Compound, Space group, System, Theory, Remark, Result
tantalum disilicide (TaSi2), "P6222, no. 180", "suspended (0001)-oriented film, 1.75 nm in thickness,, number of atomic layers: 8, T: 300 K, transport axis: [10-10]", PBEsol + non-self-consistent spin-orbit coupling on rescaled r2SCAN geometries, not checked against measurements, ballistic conductance per unit width for a Fermi level shift of -0.2 eV 8.46 G₀/nm; ballistic conductance per unit width for a Fermi level shift of -0.1 eV 9.37 G₀/nm; ballistic conductance per unit width for a Fermi level shift of +0.1 eV 9.59 G₀/nm; ballistic conductance per unit width for a Fermi level shift of +0.2 eV 9.32 G₀/nm
HfSi2, Cmcm, "free-standing 3.89 nm thick (010) film, 26 atomic layers, both faces Si-terminated and cut 2.10 Å above the next Hf layer, 300 K, current along [001]", PBEsol + non-self-consistent spin-orbit coupling on rescaled r2SCAN geometries, not checked against measurements, Sharvin conductance per unit width 19.2 G₀/nm; ballistic Landauer conductance per cross-sectional area G/A 0.385 ×10¹⁵ S/m²; ballistic conductance per unit area normalised by its bulk value 0.926; σ/σ_bulk (same constant τ) 0.830
gold dialuminide (AuAl2), "Fm-3m, no. 225", "suspended (110)-oriented film, 2.34 nm in thickness,, number of atomic layers: 11, T: 300 K, transport axis: [001]", r²SCAN, not checked against measurements, Sharvin conductance per unit width 16.1 G₀/nm; ballistic Landauer conductance per cross-sectional area G/A 0.536 ×10¹⁵ S/m²; ballistic conductance per unit area normalised by its bulk value 0.730; σ/σ_bulk (same constant τ) 0.498
TiSi2, Cmcm, "free-standing 0.8 nm thick (110) film, 14 atomic layers, both faces Si-terminated and cut 0.40 Å above the next Si layer, 300 K, current along [001]", r²SCAN, not checked against measurements, Sharvin conductance per unit width 4.75 G₀/nm; ballistic Landauer conductance per cross-sectional area G/A 0.462 ×10¹⁵ S/m²; ballistic conductance per unit area normalised by its bulk value 1.23; σ/σ_bulk (same constant τ) 0.724
PtAl, "P213, no. 198", "suspended (100)-oriented film, 1.22 nm in thickness,, 10 atomic planes, top and bottom Al/Pt-terminated and truncated 0.92 Å above the next Al/Pt plane, ordered O adatoms on the top face at a coverage of 4.2 nm⁻², 300 K, in-plane transport along the less conducting <100> axis", PBEsol + non-self-consistent spin-orbit coupling on rescaled r2SCAN geometries, not checked against measurements, Sharvin conductance per unit width 3.45 G₀/nm; ballistic Landauer conductance per cross-sectional area G/A 0.220 ×10¹⁵ S/m²; ballistic conductance per unit area normalised by its bulk value 1.11; σ/σ_bulk (same constant τ) 0.882; ballistic conductance ratio G/G_clean (same crystallographic direction) 0.769
niobium monophosphide (NbP), "I41md, no. 109", "suspended (112)-oriented film, 1.09 nm in thickness,, [11-1] transport at 300 K, asymmetrically terminated film of 10 atomic planes, Nb-terminated top side decorated with ordered O adatoms at an areal density of 3.4 nm⁻²", r²SCAN, not checked against measurements, Sharvin conductance per unit width 2.18 G₀/nm; ballistic Landauer conductance per cross-sectional area G/A 0.154 ×10¹⁵ S/m²; ballistic conductance per unit area normalised by its bulk value 4.36; σ/σ_bulk (same constant τ) 2.32
tantalum(III) nitride (TaN), "Fm-3m, no. 225", "suspended (110)-oriented film, 1.87 nm in thickness,, number of atomic layers: 12, T: 300 K, transport axis: [001]", PBEsol on rescaled r2SCAN geometries, not checked against measurements, Sharvin conductance per unit width 15.3 G₀/nm; ballistic Landauer conductance per cross-sectional area G/A 0.639 ×10¹⁵ S/m²; ballistic conductance per unit area normalised by its bulk value 0.426; σ/σ_bulk (same constant τ) 0.191; majority-spin ballistic conductance fraction G_maj/(G_maj + G_min) 49 %
ZrN, Fm-3m, "free-standing 3.04 nm thick (111) film, 23 atomic layers, both faces Zr-terminated, 300 K, current along [1-21]", r²SCAN, "not checked against measurements; magnetic here, unlike the bulk, perhaps spuriously; functionals differ widely on its moments", "Sharvin conductance per unit width 23.8 G₀/nm; ballistic Landauer conductance per cross-sectional area G/A 0.605 ×10¹⁵ S/m²; ballistic conductance per unit area normalised by its bulk value 0.534; σ/σ_bulk (same constant τ) 0.324; max(G_up, G_down)/G_total in the ballistic limit 50 %"
elemental ruthenium (Ru), "P63/mmc, no. 194", "suspended (11-20)-oriented film, 0.68 nm in thickness,, 5 layers of atoms, upper face decorated with ordered hydrogen adatoms (5 nm⁻²), J ∥ [0001], T = 300 K", PBEsol on rescaled r2SCAN geometries, not checked against measurements; functionals differ widely on its moments, "Sharvin conductance per unit width 10.2 G₀/nm; ballistic Landauer conductance per cross-sectional area G/A 1.17 ×10¹⁵ S/m²; ballistic conductance per unit area normalised by its bulk value 0.691; σ/σ_bulk (same constant τ) 0.290; max(G_up, G_down)/G_total in the ballistic limit 51 %; ballistic conductance ratio G/G_clean (same crystallographic direction) 0.818"
Cu2Al3, "P-3m1, no. 164", "suspended (10-10)-oriented film, 2.91 nm in thickness,, conduction along [0001] at 300 K, 25 layers of atoms, each face ending in aluminum", r²SCAN, not checked against measurements, ballistic conductance per unit width for a Fermi level shift of -0.2 eV 14.6 G₀/nm; ballistic conductance per unit width for a Fermi level shift of -0.1 eV 13.0 G₀/nm; ballistic conductance per unit width for a Fermi level shift of +0.1 eV 13.0 G₀/nm; ballistic conductance per unit width for a Fermi level shift of +0.2 eV 11.9 G₀/nm
TaP, I41md, "free-standing 1.14 nm thick (001) film, 8 atomic layers, unlike faces with the top one Ta-terminated, with 9 N atoms/nm² adsorbed in an ordered layer on the top face, 300 K, current along the less conductive in-plane <100> axis", PBEsol on rescaled r2SCAN geometries, not checked against measurements, Sharvin conductance per unit width 5.09 G₀/nm; ballistic Landauer conductance per cross-sectional area G/A 0.348 ×10¹⁵ S/m²; ballistic conductance per unit area normalised by its bulk value 6.84; σ/σ_bulk (same constant τ) 4.84
Mo, Im-3m, "free-standing 2.9 nm thick (110) film, 13 atomic layers, with 7.1 F atoms/nm² adsorbed in an ordered layer on the top face, 300 K, current along [001]", RPBE on rescaled r2SCAN geometries, not checked against measurements, Sharvin conductance per unit width 39.0 G₀/nm; ballistic Landauer conductance per cross-sectional area G/A 1.04 ×10¹⁵ S/m²; ballistic conductance per unit area normalised by its bulk value 0.831; σ/σ_bulk (same constant τ) 0.691; ballistic conductance ratio G/G_clean (same crystallographic direction) 0.813
cobalt metal (Co), "Fm-3m, no. 225", "suspended (111)-oriented film, 3 nm in thickness,, number of atomic layers: 15, T: 300 K, transport axis: [10-1]", RPBE on rescaled PBEsol geometries, not checked against measurements, ballistic conductance per unit width for a Fermi level shift of -0.2 eV 46.9 G₀/nm; ballistic conductance per unit width for a Fermi level shift of -0.1 eV 47.4 G₀/nm; ballistic conductance per unit width for a Fermi level shift of +0.1 eV 51.4 G₀/nm; ballistic conductance per unit width for a Fermi level shift of +0.2 eV 54.9 G₀/nm
zirconium trialuminide (Al3Zr), "I4/mmm, no. 139", "suspended (110)-oriented film, 0.42 nm in thickness,, D0₂₃ structure, 3 atomic layers, Al-terminated on both faces, 300 K, current along [1-1-1]", PBEsol + non-self-consistent spin-orbit coupling on rescaled r2SCAN geometries, not checked against measurements; partly reconstructed from the ideal cut; very sensitive to the Fermi level, Sharvin conductance per unit width 1.51 G₀/nm; ballistic Landauer conductance per cross-sectional area G/A 0.277 ×10¹⁵ S/m²; ballistic conductance per unit area normalised by its bulk value 0.880; σ/σ_bulk (same constant τ) 0.524
gold (Au), "Fm-3m, no. 225", "suspended (111)-oriented film, 0.71 nm in thickness,, 3 layers of atoms, upper face decorated with ordered hydrogen adatoms (6.8 nm⁻²), J ∥ [1-21], T = 300 K", PBEsol + non-self-consistent spin-orbit coupling on rescaled r2SCAN geometries, not checked against measurements, ballistic conductance per unit width for a Fermi level shift of -0.2 eV 6.77 G₀/nm; ballistic conductance per unit width for a Fermi level shift of -0.1 eV 7.06 G₀/nm; ballistic conductance per unit width for a Fermi level shift of +0.1 eV 6.34 G₀/nm; ballistic conductance per unit width for a Fermi level shift of +0.2 eV 6.20 G₀/nm
MoP, P-6m2, "free-standing 1.13 nm thick (11-20) film, 7 atomic layers, with 5.6 O atoms/nm² adsorbed in an ordered layer on the top face, 300 K, current along [0001]", PBEsol + non-self-consistent spin-orbit coupling on rescaled r2SCAN geometries, "not checked against measurements; functionals differ widely on its moments; run without spin, though it may be magnetic", Sharvin conductance per unit width 6.33 G₀/nm; ballistic Landauer conductance per cross-sectional area G/A 0.436 ×10¹⁵ S/m²; ballistic conductance per unit area normalised by its bulk value 0.576; σ/σ_bulk (same constant τ) 0.300; ballistic conductance ratio G/G_clean (same crystallographic direction) 1.01